Computed values

| Formula | Method | Spacing [Å] |
|---|---|---|
| Ga(010)/NiGe(011) interface | r²SCAN+rVV10 | 1.23 |
| Sn(100)/PdCoO2(01−12) interface | r²SCAN+rVV10 | 1.92 |